{"compound": "La2Au4CuGa3", "space_group": "P-4m2", "system": "Cd substituting for Au (site 2 of 3), 1 in 16", "method": "PBEsol", "substitution energy E_sub [eV]": 0.57}